Calculated properties

Within r2SCAN, hexagonal WSTe [P6̄m2, no. 187] is found to have a computed electronic gap between occupied and empty levels of 0.000 eV.
trigonal Ga₆P₂AsSb₃ [P3m1, no. 156] was studied in LDA, where its computed electronic gap between occupied and empty levels equals 0.000 eV.